First-principles data

Crystal  Symmetry  System  Functional  Remark  Result
HfO2:Al,Mo (6.25 and 3.12 cat%, respectively) in the monoclinic P21/c phase  -  stress-free, one quasi-random Hf29Al2MoO64 cell  r2SCAN+rVV10  -  ECN(Al) 5.2; average bond distance of Al to its bonded neighbors 1.937 Å; ECN(Hf) 6.6; average bond distance of Hf to its bonded neighbors 2.118 Å; ECN(Mo) 5.7; average bond distance of Mo to its bonded neighbors 1.935 Å
reaction Ir(MeCp)(cod)* → Ir(cyclo[CCH2CH2CHCHCH2CH2CH])(MeCp)* + H* on Ir(211) precovered with 7.7 CO per nm²  -  1.82 nm² cell, cod: 1,5-cyclooctadiene  r2SCAN+rVV10//rev-vdW-DF2  the same calculation in rev-vdW-DF2 missed its lab check on clean surfaces' barriers; it binds differently on the clean surface  transition-state energy relative to that on the clean surface, both referenced to the gas phase 3.71 eV
monoclinic ZrO2  P21/c  Te on O's site, charge +1, spin 1/2, on the O site with 3 Zr at a mean 2.09 Å, about C1 symmetry  HSE06  this charge is never the stable one  spin population summed over all O atoms 0.41 electrons; spin population summed over all Te atoms 0.45 electrons; spin population summed over all Zr atoms 0.14 electrons
one Ne atom on free-standing graphene with a trivacancy  -  -  HSE06-D3(BJ) on r2SCAN+rVV10 geometries  r2SCAN+rVV10 missed its lab check on the few such cases measured; assumes that the spin changes freely; partly strain, at r2SCAN+rVV10's lattice constant  energy difference between the permeation transition state and the physisorbed state 2.88 eV
F impurity at the Σ7 (321)[-111] symmetric tilt grain boundary of face-centered cubic Cu  -  substituting on the most compressed Cu site, one solute atom per 0.96 nm²  r²SCAN  this method missed its lab check  E_seg vs. substitutional solute in bulk Cu (E_seg < 0: segregation favored) -1.05 eV
monoclinic Al7BN8  Cm, #8  point defect Au_{Al}, an ordered alloy, on the 4b site with 4 N neighbours at a mean 1.90 Å  HSE06  -  nearest-neighbour distance dNN of Au (neighbour: N), charge -1 2.09 Å; off-center displacement of Au (charge state -1) 0.40 Å; nearest-neighbour distance dNN of Au (neighbour: N), charge -2 2.09 Å; off-center displacement of Au (charge state -2) 0.50 Å
pristine Mo(110)  -  C atom (bonded to H and 2 C, and to Mo of the surface; C-C 1.43 to 1.45 Å, C-surface Mo 2.58 Å; one of 2 alike) of intact adsorbed benzotriazole, coverage 0.89 per nm²  RPBE ΔSCF on r2SCAN+rVV10 geometries  not checked against measurements  core-level C 1s binding-energy shift (relative to C bonded to H and 2 C in gaseous benzotriazole, a mean over 2 such atoms, after adding the adsorbate-free surface's work function) -1.40 eV
MgSiO3 in non-crystalline form  -  one He atom, at one cell's lowest site, centred 2.35 Å from the nearest atom of the undisturbed glass, closest contact He to Mg 2.35 Å, at rest  r2SCAN+rVV10  a learned potential made the glass  highest harmonic frequency of the guest (host atoms fixed) 310 cm-1; 2nd highest harmonic eigenfrequency of the guest with the glass immobilised 210 cm-1; 3rd highest guest harmonic frequency in the frozen-host approximation 70 cm-1
HfO2/SiO2/Si(001)  -  O vacancy (charge 0; 1.6 Å into the amorphous SiO2 from the SiO2/HfO2 interface nearest the channel's upper face; nearest its centre are Si at 1.1 Å, Si at 1.3 Å and O at 2.1 Å) in a stack  PBEsol on HSE06 geometries  atoms' shifts narrowly missed their lab check; one small model of the interface  defect-induced Si 2p core-level binding-energy shift without final-state effects, for an individual atom 3.8 Å from the defect centre 0.20 eV; defect-induced O 1s core-level binding-energy shift without final-state effects, for an individual atom 3.8 Å from the defect centre -0.08 eV; defect-induced Hf 4f core-level binding-energy shift without final-state effects, for an individual atom 3.9 Å from the defect centre -0.44 eV; defect-induced Hf 4f core-level binding-energy shift without final-state effects, for an individual atom 4.0 Å from the defect centre 0.14 eV
regular Si-Si bond with added NH near the interface of SiO2 on relaxed Si0.25Ge0.75(001)  -  0.7 Å into the Si0.25Ge0.75 from interface 2  HSE06  one site in one model; its rebonding leaves an atom further out short of a bond  total spin magnetisation in charge state -1 1 Bohr magnetons; largest atomic Hirshfeld spin population, on Si, charge state -1 0.51 Bohr magnetons
adsorbed WO2 on tetragonal WSi2(112) (Si termination, Si precoverage 16.9 nm⁻²)  -  1.24 nm² cell  r2SCAN+rVV10//rev-vdW-DF2  the same calculation in rev-vdW-DF2 missed its lab check on clean surfaces; the surface itself rearranges; an adsorbed state may be short-lived; the layer has a lower arrangement that the search missed  binding energy to the surface (negative if bound) -5.50 eV
ScN  Fm-3m  in tension along [100], other stresses relaxed  r²SCAN  -  dilatation at 1% applied strain in tension 0.6 %; dilatation at 2.5% applied strain in tension 1.5 %
fluorine-terminated m-HfO2(-111) with a F surface density of 18.3 nm⁻²  -  reaction Hf(HCOO)3* + F* + HCOOH(g) → Hf(HCOO)4* + HF(g) at a top Hf atom (originally bonded to 6 F; already out on the surface, 6.3 Å from its lattice site), in a rebuilt form of the surface, 1.31 nm² cell  RPBE//r2SCAN+rVV10  not checked against measurements; includes a rearrangement of the surface; the last uptake includes an O atom's return to its site; the surface has many rebuilt forms, and lower ones may exist; the surface is metastable, as it has a lower form  ΔE_uptake of the ligand -0.42 eV
amorphous In-Ga-Zn oxide (In:Ga:Zn = 1:4:1)  -  O atom (neighbours Ga at 1.83 Å (which has 4 O), Ga at 1.85 Å (4 O), In at 2.24 Å (5 O); 2.34 Å from the defect) at an O vacancy (charge +2; the missing O was bonded to 2 Ga and 1 Zn; nearest metals Ga at 2.1 Å, Ga at 2.4 Å, Ga at 2.8 Å, Ga at 3.0 Å and Zn at 3.2 Å), 1 eV broadening, energy scale calibrated to ZnO's measured peak  LAK with a full core hole on r2SCAN geometries  not checked against measurements; a learned potential made the glass  O K-edge absorption cross section at the 1st of 2 peaks 1.01 Mb; peak absorption cross section at the oxygen K edge (2nd peak out of 2) 0.92 Mb
gas-phase oxidative addition Ru(C2H5)Cp(CO) + PH3 → RuH(C2H5)(PH2)Cp(CO)  -  -  ωB97M-V//ωB97X-D3(BJ)  this method missed its lab check on activation energies  H(TS) − H(separated reactants) at 298 K on the singlet (S = 0) surface 5.3 kJ/mol
wurtzite GaN  P63mc, #186  point defect Pt_{i}, charge +3, spin 1/2, about C1 symmetry, nucleus: Ga with 4 N at 1.82 to 2.22 Å, 1 Pt at 2.40 Å and 2 Ga at 2.63 to 2.73 Å, 2.4 Å from the atom with the most spin  r2SCAN on HSE06 geometries  this charge is never the stable one; the isotropic part lacks core polarization; in a test radical the isotropic part was over 25% off the all-electron value  A_iso(⁶⁹Ga) -57.1 MHz; dipolar hyperfine coupling T(⁶⁹Ga) (A∥ = A_iso + 2T) 3.63 MHz
Si on C's site near the interface of SiO2 on 4H-SiC(1-100)  -  1.0 Å into the 4H-SiC from interface 2, at a site bonded to 4 Si  HSE06  one site in one model; this method missed its lab check  vertical +1-to-0 level measured from the valence band maximum of 4H-SiC 0.93 eV; relaxation energy after the vertical transition from charge +1 to 0 0.49 eV; vertical 0-to-+1 level measured from the valence band maximum of 4H-SiC 0.03 eV; relaxation energy after the vertical transition from charge 0 to +1 0.40 eV; mass-weighted displacement ΔQ between charge states +1 and 0 1.0 amu^½ Å
gaseous Co(OC6H5)Cp  -  -  PBE0-D3(BJ)//ωB97X-D3(BJ)  a ground state's spin is unsure  doublet-minus-quartet energy 32.5 kJ/mol
TiCl4 adsorbed on the CH3-precovered Al-terminated Al3Ti(110) surface (7.1 CH3/nm²)  -  1.4 nm² cell  rev-vdW-DF2  this method missed its lab check on clean surfaces; the layer has a lower arrangement that the search missed; the layer is metastable  binding energy to the surface (negative if bound) -0.34 eV
HBr on AlN(10-10) with every top Al capped by one OH and every top N capped by one H  -  coverage 1.08 per nm², intact  rev-vdW-DF2//r2SCAN+rVV10  not checked against measurements; the surface is metastable, as it has a lower form; at best metastable, as a reacted form is lower in r2SCAN+rVV10  ΔE_ads (negative means binding) -0.22 eV
dissociation of adsorbed CH3CH2OH into adsorbed CH2CH2OH and H on F-precovered Ru(0001) (11.8 F atoms per nm²)  -  1.02 nm² cell  RPBE//rev-vdW-DF2  the barrier may be too high, as the path starts above the reactants' lowest state; any barrier to entering the layer is left out  apparent activation barrier, referenced to the gas-phase reactant 1.78 eV
cubic Rh  Fm-3m, #225  Ti_Rh + C_i defect complex, 108-site supercell  r²SCAN  not checked against measurements; only an order of magnitude, with no vibrational entropy  base-10 logarithm of the mass-action constant for pair formation at 100 °C (dilute solution, concentrations per host atom) 2.4; base-10 logarithm of the mass-action constant for pair formation at 400 °C (dilute solution, concentrations per host atom) 2.0
saddle point for gas-phase formation of CrO2(SiClF2)Cl from CrO2Cl2 and SiF2 by insertion  -  singlet path  ωB97X-D3(BJ)  -  absolute value of the imaginary frequency 123 cm-1; net Hirshfeld charge on the first reactant moiety 0.06 e
α-cristobalite SiO2(101) surface with 4.9 single silanol groups per nm²  -  band of the O-H stretch of weakly hydrogen-bonded OH bonded to Si (the 3rd highest in wavenumber of 3 such; one mode per cell) at the reacting site after the step Hf-O-H* + HfCl4 → Hf-O-HfCl3* + HCl (earlier: HfCl4 binds at O-H and loses Cl as HCl, then H2O replaces the grafted group's Cl with OH, releasing HCl (three times)), 1.6 nm² cell  r2SCAN+rVV10  such values missed their lab check in r2SCAN+rVV10; the product may have lower forms  band position (harmonic approximation) 3641 cm-1; harmonic frequency with H replaced by D 2652 cm-1